strontium iron nickel oxide (SrFeNiO4) (space group Cm) was studied in PBE+U, where its net magnetic moment μ equals 0.0 μ_B/atom.

K2Na2V2O5 (space group P21/c) was studied in PBE+U, where its net magnetic moment μ equals 0.0 μ_B/atom.

the Ti-Co compound TiCo3 (space group I4/mmm) was studied in GGA-PBEsol, where its net magnetic moment μ equals 0.7 μ_B/atom.

Within r²SCAN, Co2Au (space group P63/mmc) (at 6 GPa) is found to have a net magnetic moment μ of 1.3 μ_B/atom.

Within RPBE, TiCoGe (space group P-62m) is found to have a net magnetic moment μ of 0.1 μ_B/atom.

Within GGA-PBE, lithium lanthanum ruthenium oxide (LiLa2RuO6) (space group P21/c) (uniaxial strain ε = -1.5% along [010]) (remark: not the ground state) is found to have a net magnetic moment μ of 0.3 μ_B/atom.

FePtAuNi (space group Pmmm) (on the lattice of FePtPdNi) was studied in GGA-PBE, where its net magnetic moment μ equals 1.0 μ_B/atom.

Within GGA-PBEsol, LiVS2 (space group C2/m) is found to have a net magnetic moment μ of 0.0 μ_B/atom.